Simulation summary

1. InPO₄ (space group I4₁/amd): DFT-PBEsol lowest ω_opt(Γ) (< 0 if imaginary) 100.2 cm⁻¹, one-third of the trace of the high-frequency dielectric tensor 3.475, linear CTE α_avg (300 K) 6.376 ×10⁻⁶ K⁻¹, linear thermal expansivity normal to the c-axis at 300 K 8.113 ×10⁻⁶ K⁻¹, linear thermal expansion coefficient parallel to the c axis at 300 K 2.902 ×10⁻⁶ K⁻¹, Grüneisen γ(300 K) 1.040